Simulation summary

compound  symmetry  functional  result
MgNiO2  R-3m  r²SCAN+U, with HSE06's ε∞  wavenumber of the highest vibrational mode at the Brillouin zone center with TO–LO splitting 674 cm^-1
gadolinium oxide  C2/m  r²SCAN, with HSE06's ε∞  wavenumber of the highest vibrational mode at the Brillouin zone center with TO–LO splitting 624 cm^-1
O6 Ta2 Ti1  P4₂/mnm  r²SCAN+U, with HSE06's ε∞  wavenumber of the highest vibrational mode at the Brillouin zone center with TO–LO splitting 816 cm^-1; refractive index for light polarised along the slowest principal axis 3.36
Na5Mn2GaF12  P-1  r²SCAN+U, with HSE06's ε∞  wavenumber of the highest vibrational mode at the Brillouin zone center with TO–LO splitting 572 cm^-1; 1/ε∞ − 1/ε_0 0.395
cubic perovskite strontium manganite  -  r²SCAN+U, with HSE06's ε∞  wavenumber of the highest vibrational mode at the Brillouin zone center with TO–LO splitting 795 cm^-1; refractive index for light polarised along the slowest principal axis 2.70
C2 Ca1 Mn1 O6  R-3  r²SCAN+U, with HSE06's ε∞  wavenumber of the highest vibrational mode at the Brillouin zone center with TO–LO splitting 1568 cm^-1; 1/ε∞ − 1/ε_0 0.245
CaCoTi2O6  P42/nmc  r²SCAN+U, with PBEsol+U's ε∞  wavenumber of the highest vibrational mode at the Brillouin zone center with TO–LO splitting 780 cm^-1; refractive index for light polarised along the slowest principal axis 2.67
Mn1 O12 V5  C2  r²SCAN+U, with HSE06's ε∞  wavenumber of the highest vibrational mode at the Brillouin zone center with TO–LO splitting 878 cm^-1; refractive index for light polarised along the slowest principal axis 2.87
clinopyroxene CaMnSi₂O₆  -  r²SCAN+U, with HSE06's ε∞  wavenumber of the highest vibrational mode at the Brillouin zone center with TO–LO splitting 1133 cm^-1; 1/ε∞ − 1/ε_0 0.225
monoclinic FeNbO4  P2/c  r²SCAN+U, with HSE06's ε∞  wavenumber of the highest vibrational mode at the Brillouin zone center with TO–LO splitting 844 cm^-1
LiFeF4  P21/c  r²SCAN+U, with HSE06's ε∞  wavenumber of the highest vibrational mode at the Brillouin zone center with TO–LO splitting 661 cm^-1; static birefringence Δn(0) 0.51
O13 Ti8  R-3  r²SCAN+U, with HSE06's ε∞  wavenumber of the highest vibrational mode at the Brillouin zone center with TO–LO splitting 796 cm^-1; refractive index for light polarised along the slowest principal axis 2.32
Mg4 Mn1 S1 Te4  I-4  r²SCAN+rVV10, with HSE06's ε∞  wavenumber of the highest vibrational mode at the Brillouin zone center with TO–LO splitting 346 cm^-1
La3BeTiS7  P63  r²SCAN+U, with HSE06's ε∞  wavenumber of the highest vibrational mode at the Brillouin zone center with TO–LO splitting 556 cm^-1
yttrium orthoferrite  R3c  r²SCAN+U, with HSE06's ε∞  wavenumber of the highest vibrational mode at the Brillouin zone center with TO–LO splitting 671 cm^-1
B1 Cu1 F5  Pnma  r²SCAN+U+rVV10, with HSE06's ε∞  wavenumber of the highest vibrational mode at the Brillouin zone center with TO–LO splitting 1168 cm^-1
Ba3 Ni1 O4  R-3  r²SCAN+U, with HSE06's ε∞  wavenumber of the highest vibrational mode at the Brillouin zone center with TO–LO splitting 619 cm^-1; width of the negative-permittivity region between 30 and 330 cm⁻¹ 111 cm^-1
Cr2 Ge1 O11 Ti3  P-1  r²SCAN+U, with HSE06's ε∞  wavenumber of the highest vibrational mode at the Brillouin zone center with TO–LO splitting 869 cm^-1; static birefringence Δn(0) 1.90
Np1 O6 W1  P4  r²SCAN+U, with HSE06's ε∞  wavenumber of the highest vibrational mode at the Brillouin zone center with TO–LO splitting 957 cm^-1; refractive index for light polarised along the slowest principal axis 2.36
cubic nickel oxide  -  r²SCAN+U, with HSE06's ε∞  wavenumber of the highest vibrational mode at the Brillouin zone center with TO–LO splitting 593 cm^-1
lanthanum gadolinium oxide  Pna2₁  r²SCAN, with HSE06's ε∞  wavenumber of the highest vibrational mode at the Brillouin zone center with TO–LO splitting 593 cm^-1